r²SCAN+U, with Er³⁺ and U = 2 eV predicts that Ca2ErTaO6 in Pc (U: 2, valence: 3) has a r2SCAN+U energy of the highest occupied 4f state of -0.9 eV and a lowest empty 4f level in r2SCAN+U of 4.3 eV. r²SCAN+U, with Pr³⁺ and U = 5 eV gives PrRhS3 in Pnma (U: 5, valence: 3) a r2SCAN+U energy of the highest occupied 4f state of -4.3 eV and a lowest empty 4f level in r2SCAN+U of 1.7 eV. r²SCAN+U, with Sm³⁺ and U = 5 eV predicts that B-type Sm2O3 (U: 5, valence: 3) has a r2SCAN+U energy of the highest occupied 4f state of -2.7 eV and a lowest empty 4f level in r2SCAN+U of 3.2 eV.